We ran SevenNet-0 (machine-learned potential) on RuCo2NiSi8 (R3m) and found that its min. optical phonon freq. at Γ (imag. as negative) is 41.12 cm-1.
When vacancy-ordered double perovskite Cs2HfCl6 (+1.5% biaxial strain in the (110) plane) is calculated with PBEsol (remark: doubtful), the m_e* is 1.87 m₀.
We ran r2SCAN+D3(BJ) on Mo3VSe8 (Pmm2) (+1.5% shear strain between [001] and [010]) and found that its average nearest-neighbour interatomic distance is 2.505 angstrom, its distance from selenium to the closest atom in its first coordination shell is 2.470 angstrom and its distance from selenium to the furthest atom in its first coordination sphere is 2.529 angstrom.
When MgCdZn2O4 (P-42m) is calculated with PBEsol, the hole effective mass (harmonic mean over directions) is 0.440 m₀.
We ran PBEsol on V2WMoTe8 (Pmm2) (-0.75% biaxial strain in the (010) plane) (remark: doubtful) and found that its electronic density of states near the Fermi level (within about 0.4 eV) is 0.540 states/eV per atom.
When InAlAsBi (P3m1) is calculated with HSE06, the computed electronic band gap is 0.00 eV.
We ran rev-vdW-DF2 on PbSiCSn (R3m) and found that its ρ_calc is 7.279 g cm⁻³, its average nearest-neighbour interatomic distance is 2.389 angstrom, its a-axis lattice constant is 3.309 angstrom, its unit-cell parameter c is 52.84 angstrom and its mean distance between the Pb site and its first-shell neighbors is 3.175 angstrom.
We ran PBE on GaAlN2 (Cm) (+2% biaxial strain in the (010) plane, other dimensions held) and found that its average nearest-neighbour interatomic distance is 1.942 angstrom, its distance from gallium to the closest atom in its first coordination shell is 1.975 angstrom and its distance from gallium to the furthest atom in its first coordination sphere is 2.008 angstrom.